First-principles data

AlGa3Se4 in P63mc, at T = 600 K / r2SCAN+rVV10 / frequency at 50% cumulative lattice thermal conductivity: 58 cm⁻¹ / frequency at 90% cumulative lattice thermal conductivity: 107 cm⁻¹
Cr5SnSe8 in Cm / DFT-r2SCAN / average second-order on-site IFC of Cr atoms: 143 N/m / average second-order on-site IFC of Sn atoms: 25 N/m / average second-order on-site IFC of Se atoms: 112 N/m